Simulation summary

In substituting for one Zr atom at a depth of 1.1 Å in Si-terminated ZrSi2(021), c shortest, b longest axis, In relaxes away from the substitutional position by rev-vdW-DF2 -> z(In) − z(top atoms of clean surface) 0.29 Å, Δr(In) relative to the lattice site 1.40 Å, shortest d(In–Si) 2.63 Å, net Bader charge of In 0.43 e, max. host atom displacement 0.25 Å